Calculated properties

[r2SCAN+SOC] InAuSb (P3m1, No. 156), (11-20) surface, d_slab = 8.1 Å: DOS within ~0.2 eV of EF = 0.489 states/eV per atom
[GGA-PBEsol] Ga4Pd2Cu2Y3 (Cm, No. 8): DOS within ~0.4 eV of EF = 0.591 states/eV per atom, mixing energy relative to Y3Pd4Ga4 and Y3Cu4Ga4 in the Immm structure = -0.882 meV atom⁻¹
[LDA] BSeS (P-1, No. 2), As substituting for Se (As_Se), 1 in every 12 substituted: total spin magnetic moment of the cell = 1 Bohr magnetons, largest atomic spin magnetic moment = 0.550 Bohr magnetons
[GGA-PBEsol] Sc4Y2As3Te3 (P-1, No. 2): cell volume per atom = 23.4 Å³ per atom